First-principles data

Q: What does RPBE//r2SCAN+rVV10 give for a neutral Se atom on Ge's site in clean Ge(001)-2×1 with −3.0% in-plane biaxial strain (1.20 nm² supercell) (remark: r2SCAN+rVV10 missed its lab check; may include the trapping of the dopant's carrier)?
A: The energy change on moving the atom from the ninth layer to the top layer is -2.71 eV, the segregation energy from the ninth to the second atomic layer, negative if favourable is -1.53 eV, the segregation energy to the 3rd atomic layer from the 9th, between the dimer rows (negative = energetically favored) is -0.67 eV, the E_seg(9→3), site below a dimer row, negative = favourable is -1.22 eV, the E_seg, 9th → 4th layer, between dimer rows (negative if favorable) is -0.43 eV and the layer-9-to-layer-6 segregation energy, negative values favour segregation is -0.16 eV.

Task: estimate the r2SCAN+rVV10 result for a neutral Bi atom on Si's site in clean 2×1 reconstruction of Si(001), using a four-dimer slab cell (1.18 nm² supercell) (remark: this method missed its lab check).
Answer: energy change on moving the atom from the ninth layer to the top layer -2.28 eV, segregation energy from the ninth to the second atomic layer, negative if favourable -0.76 eV, segregation energy to the 3rd atomic layer from the 9th, between the dimer rows (negative = energetically favored) -0.62 eV, E_seg, 9th → 4th layer, between dimer rows (negative if favorable) -0.54 eV and layer-9-to-layer-6 segregation energy, negative values favour segregation -0.23 eV

Task: estimate the rev-vdW-DF2//r2SCAN+rVV10 result for a neutral N atom on Si's site in H-covered Si(001)-2×1, strained by +3.0% in its plane (2.51 nm² cell) (remark: r2SCAN+rVV10 missed its lab check; includes a rearrangement of the surface).
Answer: energy change on moving the atom from the ninth layer to the top layer -0.92 eV, E_seg(9→3), site below a dimer row, negative = favourable -0.51 eV, E_seg, 9th → 4th layer, between dimer rows (negative if favorable) 0.23 eV and ΔE(9→4) under a dimer row, negative when favorable -0.28 eV

Task: estimate the r2SCAN+rVV10 result for a neutral Te atom on Si's site in Si(001)-(2×1)-H surface with the in-plane lattice strained −3.0% from its unstrained value (2.22 nm² supercell) (remark: this method missed its lab check).
Answer: energy change on moving the atom from the ninth layer to the top layer -0.84 eV, segregation energy from the ninth to the second atomic layer, negative if favourable -0.27 eV, segregation energy to the 3rd atomic layer from the 9th, between the dimer rows (negative = energetically favored) 0.13 eV, E_seg, 9th → 4th layer, between dimer rows (negative if favorable) -0.02 eV, ΔE(9→4) under a dimer row, negative when favorable 0.23 eV and layer-9-to-layer-6 segregation energy, negative values favour segregation 0.03 eV